Within WC, SnAlFe in I4mm is found to have a calculated VBM–CBM gap of 0.00 eV.

MoZrSiC3 in P3m1 was studied in mBEEF, where its calculated VBM–CBM gap equals 0.00 eV.

Within r²SCAN, Al4Ga4P5As3 in Pmm2 is found to have a calculated VBM–CBM gap of 1.73 eV.

Zn6Mn in Cmmm was studied in GGA-PBEsol, where its calculated VBM–CBM gap equals 0.00 eV.

YCu2P2Te2O4 in I4/mmm was studied in HSE06+D3(BJ), where its calculated VBM–CBM gap equals 0.00 eV.

GaCr2N in R3m was studied in HSE, where its calculated VBM–CBM gap equals 0.00 eV.

Within r2SCAN+SOC, In2Cu2Pd3 in R-3m (under biaxial strain of -0.5% in the (0001) plane) is found to have a calculated VBM–CBM gap of 0.00 eV.

Within M08-HX, PbSn3Te4 in Pm-3m (1.5 GPa) is found to have a calculated VBM–CBM gap of 2.60 eV.